## Ni(110) on a t-HfO₂(001) substrate, coincidence cell 2
r²SCAN+rVV10 results
closest atomic contact across the interface: 1.89 angstrom
interfacial dipole energy: 0.266 eV

## NiGe(101) on a cubic HfO₂(110) substrate
r²SCAN+rVV10 results
closest atomic contact across the interface: 1.95 angstrom
interfacial dipole energy: 1.36 eV

## Ag(111) on a cubic BN(110) substrate
r²SCAN+rVV10 results
closest atomic contact across the interface: 2.41 angstrom
interfacial dipole energy: 0.319 eV

## hexagonal NbN(10-10) on a Gd₂O₃(110) substrate
r²SCAN+rVV10 results
closest atomic contact across the interface: 1.86 angstrom
interfacial dipole energy: 2.89 eV

## NbAu₂(11-20) on a cubic BN(100) substrate
r²SCAN+rVV10 results
closest atomic contact across the interface: 1.94 angstrom
interfacial dipole energy: -1.81 eV

## hexagonal NbN(10-10) on a PbTe(100) substrate
r²SCAN+rVV10 results
closest atomic contact across the interface: 2.79 angstrom
interfacial dipole energy: 0.773 eV

## Re(10-10) on a Pr₂O₂Te(103) substrate
r²SCAN+rVV10 results
closest atomic contact across the interface: 1.99 angstrom
interfacial dipole energy: 1.68 eV

## Ni₃Si(110) on a Sr₂Nb₂O₇(010) substrate
r²SCAN+rVV10 results
closest atomic contact across the interface: 1.90 angstrom
interfacial dipole energy: 0.655 eV

## HfH₂(112) on a TiNb₃O₆(11-20) substrate
r²SCAN+rVV10 results
closest atomic contact across the interface: 2.00 angstrom
interfacial dipole energy: -1.31 eV

## Nb(100) on a CaGeN₂(110) substrate
r²SCAN+rVV10 results
closest atomic contact across the interface: 2.11 angstrom
interfacial dipole energy: 0.690 eV

## CuGaSe₂(110) on a BiAlO₃(11-20) substrate
r²SCAN+rVV10 results
closest atomic contact across the interface: 1.86 angstrom

## Ti(0001) on a SrZn₂As₂(10-11) substrate
r²SCAN+rVV10 results
closest atomic contact across the interface: 2.56 angstrom
interfacial dipole energy: 1.73 eV